Computed values

| formula | space group | case | theory | remark | result |
|---|---|---|---|---|---|
| hydroxylated MgO(111), with 13.1 bridging OH per nm² | - | band of the antisymmetric Mo-O stretch of O bonded to Mo (one mode per cell) at the reacting site after the step O-H* + MoO2Cl2 → O-MoO2Cl* + HCl, slab model with a cell area of 0.9 nm² | PBEsol | such values missed their lab check in r2SCAN+rVV10; the product may have lower forms | harmonic wavenumber 933 cm-1 |
| hydroxylated α-Al2O3(0001), with 15.3 bridging OH per nm² | - | band of the O-H stretch of hydrogen-bonded OH bonded to two Al (the higher in wavenumber of 2 such; one mode per cell) at the reacting site after the step O-H* + Hf(MeCp)2Me(OMe) → O-Hf(MeCp)2(OMe)* + CH4, 1.4 nm² cell | r2SCAN+rVV10 | such values missed their lab check in r2SCAN+rVV10; the product may have lower forms | harmonic wavenumber 3702 cm-1; harmonic wavenumber with D in place of H 2697 cm-1 |
| otherwise H-covered Si(110) | - | gain peak (mostly the Si-H stretch of SiH bonded to three Si) in the infrared difference spectrum (after less before, reacting groups only, field normal to the surface, 20 cm-1 line width) of the step SiH4(g) → SiH3* + H* (at two bonded surface atoms (bare Si and bare Si)), 1.3 nm² cell | r2SCAN+rVV10 | the product may have lower forms | harmonic wavenumber 2140 cm-1 |
| wurtzite AlN | P63mc | interstitial N, charge +1, Cs symmetry, local vibrational mode: the only one, mainly a stretch of N-N | RPBE at r2SCAN's lattice | - | harmonic wavenumber 1464 cm-1 |
| clean Si0.75Ge0.25(001)-2×1 | - | band of the rock of SiH2 bonded to Si (mixed with the wag of SiH2 bonded to Si; one mode per cell) at the reacting site after the step Si2H6(g) → Si2H5* + H* (at the two atoms of one dimer (bare Si and bare Si)), slab model with a cell area of 2.4 nm² | r2SCAN+rVV10 | the product may have lower forms | harmonic wavenumber 520 cm-1 |
| IGZO | P2/m | silicon–vacancy complex (Si_Ga–V_Zn), Ga and Zn ordered in rows, charge -1, C1 symmetry, local vibrational mode: the 2nd highest of 4, mainly a stretch of O-Si | PBEsol at r2SCAN's lattice | its lab check passed, but had no case like this | harmonic wavenumber 839 cm-1 |
| hydroxylated (-111) surface of monoclinic HfO2 with 2.3 terminal OH/nm² and 2.3 bridging OH/nm² | - | band of the skeletal bend at W bonded to five F and two O (mixed with the Hf-F stretch of F bonded to Hf and W; skeletal bend at Hf bonded to F and six O; the 2nd highest in wavenumber of 3 such; 3 modes per cell) at the reacting site after the step O-H* + WF6 → O-WF5* + HF, slab model with a cell area of 1.3 nm² | r2SCAN+rVV10 | such values missed their lab check in r2SCAN+rVV10; the product may have lower forms; less sure, as it couples to atoms that were held | harmonic wavenumber (intensity-weighted mean) 424 cm-1; harmonic wavenumber with D in place of H 420 cm-1 |
| gaseous SbF2⁻ | - | singlet, anion of: antimony difluoride | ωB97X-D3(BJ) | - | harmonic wavenumber (mode 1 of 3 in ascending order) 184 cm-1; harmonic wavenumber (mode 2 of 3 in ascending order) 502 cm-1; harmonic wavenumber (mode 3 of 3 in ascending order) 524 cm-1 |
| amorphous SiO2 with a surface OH density of 4.1 nm⁻² | - | band of the twist of CH2 bonded to two C (one mode per cell) at the reacting site after the step O-H* + Si(nPr)Cl3 → O-Si(nPr)Cl2* + HCl, slab model with a cell area of 1.5 nm² | PBEsol | such values missed their lab check in r2SCAN+rVV10; one small patch, and a learned potential made the glass; the product may have lower forms | harmonic wavenumber 1272 cm-1 |
| gaseous NiF(OH) | - | name: fluoro(hydroxo)nickel | ωB97X-D3(BJ) | - | harmonic wavenumber (mode 1 of 6 in ascending order) 141 cm-1; harmonic wavenumber (mode 2 of 6 in ascending order) 152 cm-1; harmonic wavenumber (mode 3 of 6 in ascending order) 463 cm-1; harmonic wavenumber (mode 4 of 6 in ascending order) 632 cm-1; harmonic wavenumber (mode 5 of 6 in ascending order) 808 cm-1; harmonic wavenumber (mode 6 of 6 in ascending order) 3946 cm-1 |
| Ge(100)-2×1 saturated with one OH and one H per dimer (OH groups aligned on one side of the row) | - | band of the bend of OH bonded to Ge (4 modes per cell), slab model with a cell area of 1.3 nm² | rev-vdW-DF2 | - | harmonic wavenumber (intensity-weighted mean) 922 cm-1 |
| wurtzite gallium nitride | P6_3mc | fluorine–hydrogen complex (F_N–H_i), charge +1, C1 symmetry, local vibrational mode: the 2nd highest of 4 | RPBE at r2SCAN's lattice | - | harmonic wavenumber (72-site cell, one k-point) 982 cm-1 |